According to r2SCAN, orthorhombic CV2Zr (space group Cmcm) ((010) plane strained biaxially by -2.4%) has a longest C bond length in the first coordination shell of 2.678 Å and an ε⊥ (normal to the (010) plane) of 1.976 %.